Task: estimate the DFT (PBE) result for GaAlPSb in P3m1 (remark: doubtful).
Answer: shear modulus (Hill average) 31.35 GPa, Young's modulus (Hill average) 79.33 GPa, elastic constant C11 95.81 GPa, elastic constant C12 39.80 GPa, elastic constant C13 26.02 GPa and elastic constant C33 133.2 GPa

Q: What does Stillinger-Weber (force field) give for Hg2Zn3S4Se in Imm2?
A: The shear modulus (Hill average) is 23.16 GPa, the Young's modulus (Hill average) is 62.95 GPa, the Poisson's ratio (Hill average) is 0.359, the longitudinal speed of sound in a polycrystal is 4.202 km/s, the transverse speed of sound in a polycrystal is 1.971 km/s and the elastic Debye temperature is 234.3 K.

Q: What does MACE-MPA-0 (machine-learned potential) give for In2AlGaO6 in R3?
A: The shear modulus (Hill average) is 79.49 GPa, the Young's modulus (Hill average) is 207.9 GPa, the highest zone-centre vibration of the computed cell is 628.9 cm⁻¹, the energy of mixing from InAlO3 and InGaO3 in the R32 structure is -1.652 meV/atom, the Poisson's ratio (Hill average) is 0.307 and the longitudinal speed of sound in a polycrystal is 6.752 km/s.

Q: What does PET-OMat-S (machine-learned potential) give for Cd6S3TeSe2 in P31m?
A: The shear modulus (Hill average) is 15.15 GPa, the Young's modulus (Hill average) is 40.94 GPa, the highest zone-centre vibration of the computed cell is 246.6 cm⁻¹, the energy of mixing from Cd2SSe and Cd2STe in the P3m1 structure is -0.408 meV/atom, the Poisson's ratio (Hill average) is 0.352 and the longitudinal speed of sound in a polycrystal is 3.622 km/s.